DFT results

HSE06 run on Zn2TiO4 [Imma], on the lattice of Zn2HfO4 finished: computed direct gap E_g,dir = 3.618 eV [experiment: unstrained Zn2TiO4 (cubic inverse spinel, Fd-3m): optical gap 3.56 eV (direct Tauc plot, phase assigned within multiphase powder, diffuse reflectance Tauc plot)]
PET-OMat-S (machine-learned potential) run on LiTaOsPb [F-43m] finished: min. optical phonon freq. at Γ (imag. as negative) = 130.9 1/cm, isotropic average of the lattice thermal conductivity tensor at 300 K = 6.726 W/mK, isotropic average of the lattice thermal conductivity tensor at 300 K in the absence of isotopic disorder = 6.764 W/mK
SCAN+rVV10 run on rhombohedral Cu₃RuLa₂ [No. 166] finished: electronic DOS in a window of about ±0.2 eV centered on the Fermi energy = 0.575 states/eV per atom
TPSS run on tetragonal Al₇Ag [No. 123] (remark: doubtful) finished: electronic DOS in a window of about ±0.2 eV centered on the Fermi energy = 0.377 states/eV per atom